| formula | space group | functional | result |
|---|---|---|---|
| Hf1 O40 Sr24 Ti7 | I-4m2 | r2SCANh | theoretical band gap 4.33 eV |
| Ir8 La16 Ni7 O48 Pb1 | P-1 | r2SCAN+U | shear modulus 53 GPa; Young's modulus 144 GPa |